First-principles data

formula	symmetry	case	method	result
Hf2RuNi	P4/mmm, no. 123	-	PET-OMat-S (machine-learned potential)	ΔE_f -0.58 eV/atom
Sb4Se3	Pnma, no. 62	at 1 GPa	rVV10	lowest ω_opt(Γ) (< 0 if imaginary) 20.24 cm⁻¹
CdHg2S3	Cmc21, no. 36	-	r2SCAN+D4	cell volume per atom 25.5 A^3/atom
In2Ga3P3Sb2	R3m	-	MACE-MPA-0 (machine-learned potential)	ΔE_f -0.18 eV/atom
Au2Zn	Cmc21, no. 36	-	LDA (VWN)	density of states within about 0.2 eV of the Fermi energy 0.284 states/eV per atom
HfTi2S6	P-31m, no. 162	-1% biaxial strain in the (0001) plane	HSE06+D3(BJ)	calculated band gap E_g 0.71 eV
Sc2MoAl2Ga	C2/m	+1.8% shear strain between [010] and [100]	DFT (r2SCAN)	density of states within about 0.2 eV of the Fermi energy 0.705 states/eV per atom; strain energy per atom 1.532 meV per atom; shear stress 1.536 GPa
Sc2In2N	R-3m, no. 166	-	MACE-MPA-0 (machine-learned potential)	G_H 27.89 GPa; Hill-averaged Young's modulus 75.23 GPa; single-crystal elastic constant C11 154.4 GPa; single-crystal elastic constant C12 49.57 GPa; single-crystal elastic constant C13 38.15 GPa; single-crystal elastic constant C33 185.0 GPa